Calculated properties

At the PET-OMat-S (machine-learned potential) level, MnFeIr$_{2}$Co$_{2}$Ga$_{2}$ in P-4m2 shows a min. optical phonon freq. at Γ (imag. as negative) of 81.24 cm^-1. According to HSEsol, Ti$_{2}$BiSb$_{3}$ (titanium bismuth antimonide) in Fmm2 (+1% biaxial strain in the (001) plane, other dimensions held) has a DOS within ~0.2 eV of E$_{F}$ of 0.197 states/eV per atom. According to GGA-PBEsol, intermetallic Pd$_{7}$Sn$_{3}$ in C2/m (+2% biaxial strain in the (001) plane) has a V/N of 16.4 Å³ per atom. According to PBEsol+DMFT, Ti$_{2}$MnIr$_{2}$PdAl$_{2}$ in P-4m2 (+0.8% biaxial strain in the (001) plane) has a largest paramagnetic-state d-shell local moment at long times of 0.254 μ_B, a max. instantaneous d moment of 1.867 μ_B and a m*/m$_{band}$ of 1.156. At the PET-OMAD-S (machine-learned potential) level, AgSnSb (silver tin antimonide) in P3m1 (+0.5% biaxial strain in the (0001) plane) shows an E$_{strain}$ of 0.050 meV/atom and an average in-plane stress (σ$_{xx}$ + σ$_{yy}$)/2 (tensile > 0) of 0.066 GPa. At the rSCAN level, TiRu2Ga in Fm-3m (on the lattice of TiCo2Ga) shows a theoretical energy gap of 0.00 eV. At the GGA-PBEsol level, ordered In$_{0.8}$Al$_{0.2}$P$_{0.8}$Sb$_{0.2}$ in Imm2 shows a V/N of 25.9 Å³ per atom. At the GGA-PBEsol level, Mg$_{6}$MnAs$_{2}$ (magnesium manganese arsenide) in P-62m (+1.5% uniaxial strain along [0001], other dimensions held) shows an E$_{strain}$ of 1.064 meV/atom and a uniaxial stress (+ tensile, − compressive) of 1.001 GPa. At the MACE-MPA-0 (machine-learned potential) level, CrHf2NbN4 in C2/m shows a V/N of 10.8 Å³ per atom. According to GGA-PBEsol, ordered K$_{0.5}$Rb$_{2.5}$CuBr$_{2}$ in C2/m has a Debye temperature from elastic constants of 133.2 K. According to GGA-PBEsol, Rh2O3(II)-type iron(III) oxide in Pbcn (-1.5% biaxial strain in the (100) plane) (remark: doubtful) has an E$_{strain}$ of 7.425 meV/atom and an average in-plane stress (σ$_{xx}$ + σ$_{yy}$)/2 (tensile > 0) of -9.701 GPa. At the LAK level, LiLuNiGe (lithium lutetium nickel germanide) in F-43m shows a theoretical energy gap of 0.63 eV.